We ran HSE06 ΔSCF on r2SCAN geometries on a Ga atom (neighbours O at 1.84, 1.85 and 1.89 Å; H at 1.58 Å; nearest metal Zn at 3.01 Å; 1.58 Å from the defect) at an O vacancy holding one H (charge -1; as H on metal; the missing O was bonded to 2 In and 1 Ga; nearest metals Ga at 2.0 Å, In at 2.6 Å, In at 2.9 Å, Ga at 2.9 Å and Zn at 3.3 Å) in low-density amorphous InGaZnO4 (5.53 g/cm³) (remark: not checked against measurements; a learned potential made the glass; metals trap two of the electrons, and in HSE06 such forms are almost never as stable as charge +1; without the cell's charged background, about 0.2 eV higher per unit of positive charge) and found that its Ga 2p core-level shift (CLS) from the mean Ga binding energy in the pristine film is -0.36 eV. When a Ga atom (neighbours O at 1.88, 1.92, 1.97 and 1.98 Å; H at 1.78 Å; nearest metal Zn at 3.04 Å; 1.78 Å from the defect) at interstitial H (charge -1; as H on metal; nearest metals Ga at 1.8 Å, In at 2.0 Å, Zn at 2.5 Å, In at 3.1 Å and Ga at 3.2 Å) in amorphous multicomponent oxide with In, Ga and Zn cations in a mole ratio of 2:1:1 is calculated with HSE06 ΔSCF on r2SCAN geometries (remark: not checked against measurements; a learned potential made the glass; usually not the lowest form at this charge; without the cell's charged background, about 0.2 eV higher per unit of positive charge), the Ga 2p core-level shift (CLS) from the mean Ga binding energy in the pristine film is 0.02 eV. When a Ga atom (neighbours O at 1.89, 1.95, 1.96 and 2.00 Å; H at 1.69 Å; nearest metal In at 2.96 Å; 1.69 Å from the defect) at an O vacancy holding two H (charge 0; as two H on metals; the missing O was bonded to 2 In, 1 Ga and 1 Zn; nearest metals Zn at 1.9 Å, In at 2.2 Å, Ga at 2.3 Å, In at 2.6 Å and Zn at 3.1 Å) in amorphous multicomponent oxide with In, Ga and Zn cations in a mole ratio of 2:1:2 is calculated with r2SCAN ΔSCF (remark: not checked against measurements; a learned potential made the glass; includes a lasting rearrangement of the glass), the Ga 2p core-level shift (CLS) from the mean Ga binding energy in the pristine film is 0.16 eV. When C on O's site in β-Ga2O3 (space group C2/m) (charge 0, on the O site with 3 Ga at 1.84 to 1.94 Å, atom: Ga with 5 O at 1.96 to 2.21 Å and 1 C at 1.97 Å, 2.0 Å from the defect) is calculated with PBEsol ΔSCF on r2SCAN geometries (remark: such values missed their lab check, which had only other elements), the ΔEB(Ga 2p) relative to the same site in the perfect lattice is -0.46 eV and the Ga 2p BE shift referenced to the mean over Ga sites in the pristine host is -0.53 eV.